Simulation summary

Crystal	Symmetry	Case	Functional	Density of states within about 0.4 eV of the Fermi level [states/eV per atom]
CN₂Nb₂Zr	I4/mmm	neutral N-on-C antisite, cell size N_atoms = 30	PBEsol	0.411